Computed values

At the r²SCAN level, YFe2GaC(111) (space group Cmcm) shows a surface energy of 1.91 J/m².
At the r²SCAN level, Ca2NF(0001) (space group R-3m) (remark: may be polar) shows a surface energy of 1.24 J/m².
According to r2SCAN+rVV10, Cs4SrSn3Se9(0001) (space group R3) (remark: perhaps lowered by a distortion) has a surface energy of 0.43 J/m².
At the r2SCAN+rVV10 level, the (210) surface of MgTe (space group Fm-3m) shows a surface energy of 0.53 J/m².
According to r²SCAN, GaSi3C3N(013) (space group Pm) has a surface energy of 2.63 J/m².
According to r²SCAN, ZrTa3N6(30-1) (space group P21/m) has a surface energy of 1.13 J/m².
According to r²SCAN, Ti2PtAl3(131) (space group Cmmm) has a surface energy of 1.78 J/m².
According to GGA-PBEsol, the (100) surface of SrBi3 (space group Pm-3m) has a surface energy of 0.56 J/m².
According to r²SCAN, Ti2WSi2(201) (space group P4/mbm) has a surface energy of 2.35 J/m².
At the r2SCAN+rVV10 level, MgCd2Se3(33-1) (space group Cc) shows a surface energy of 0.53 J/m².
According to r²SCAN, TiW3(103) (space group Immm) has a surface energy of 3.42 J/m².
According to r2SCAN+U+rVV10, the (10-1) surface of Cu2VO3(AsO4) (space group P-1) (remark: perhaps lowered by a distortion) has a surface energy of 0.71 J/m².
At the r²SCAN level, γ-Au5Zn8(110) (space group I-43m) shows a surface energy of 0.97 J/m².
At the r2SCAN+rVV10 level, Ca2PbI6(0001) (space group R-3m) shows a surface energy of 0.09 J/m².
At the GGA-PBEsol level, KSrTa2O6(102) (space group P4/mmm) shows a surface energy of 1.32 J/m².
At the r²SCAN level, the (001) surface of NaLa(CO3)2 (space group Pmc21) shows a surface energy of 0.60 J/m².